Crystal  Space group  System  Method  Remark  Result
ZrPtSiP  P4/nmm, tetragonal  -  PBE  -  density of states within about 0.2 eV of the Fermi energy 0.423 states/eV per atom
MnFePtNi  P3m1, trigonal  -  revPBE  doubtful  density of states within about 0.2 eV of the Fermi energy 0.934 states/eV per atom; average Fermi velocity 3.233 10⁵ m/s; spin polarisation in the vicinity of the Fermi level 8.39 %; highest spin magnetic moment among all atomic sites 1.802 Bohr magnetons
PdNi₃Sn₂Si₂  Pm, monoclinic  -  PBEsol  -  density of states within about 0.2 eV of the Fermi energy 0.429 states/eV per atom
NiCu₂Zn  P4/mmm, tetragonal  -  r2SCAN  -  density of states within about 0.2 eV of the Fermi energy 0.263 states/eV per atom; average Fermi velocity 6.988 10⁵ m/s
Hf₃ZrCN₃  R3m, rhombohedral  -0.5% uniaxial strain parallel to [0001]  PBEsol  -  density of states within about 0.2 eV of the Fermi energy 0.290 states/eV per atom
ZrTe  P-6m2  +1.5% biaxial strain in the (0001) plane, other dimensions held  PBE  doubtful  density of states within about 0.2 eV of the Fermi energy 0.181 states/eV per atom
Mo₇Rh₃  P3m1, trigonal  keeping the Ru₇Rh₃ lattice  PBEsol  -  density of states within about 0.2 eV of the Fermi energy 1.042 states/eV per atom
Nb4Se3  R-3m  on the lattice of Bi4Se3  PBE  -  density of states within about 0.2 eV of the Fermi energy 0.525 states/eV per atom
CuBeP  P4/nmm, tetragonal  -  WC  -  density of states within about 0.2 eV of the Fermi energy 0.155 states/eV per atom
CaF2-type PtIn₂  -  -  PBE  -  density of states within about 0.2 eV of the Fermi energy 0.397 states/eV per atom; average Fermi velocity 10.94 10⁵ m/s; free-carrier plasma energy averaged over all directions 7.550 eV; ⟨ρλ⟩ (orientational average) 9.770 10⁻¹⁶ Ω m²
Ti₂YScO₆  P3m1, trigonal  -  r2SCAN  -  density of states within about 0.2 eV of the Fermi energy 0.366 states/eV per atom; spin polarisation in the vicinity of the Fermi level 99.99 %; highest spin magnetic moment among all atomic sites 0.978 Bohr magnetons
Au₂Sb  Fd3̄m, cubic  -  PBEsol  -  density of states within about 0.2 eV of the Fermi energy 0.271 states/eV per atom
Ti₄NbN₅  C2/m, monoclinic  -  PBEsol  -  density of states within about 0.2 eV of the Fermi energy 0.413 states/eV per atom
bismuth monoselenide  Fm3̄m, cubic  under an applied pressure of 3 GPa  PBE  -  density of states within about 0.2 eV of the Fermi energy 0.724 states/eV per atom; average Fermi velocity 9.889 10⁵ m/s
VTi₃Si₂Ge₂  Pm, monoclinic  keeping the HfTi₃Si₂Ge₂ lattice  PBE  -  density of states within about 0.2 eV of the Fermi energy 0.595 states/eV per atom
Ba₆AgIn  P6̄m2, hexagonal  under an applied pressure of 1.5 GPa  PBE+SOC  -  density of states within about 0.2 eV of the Fermi energy 1.351 states/eV per atom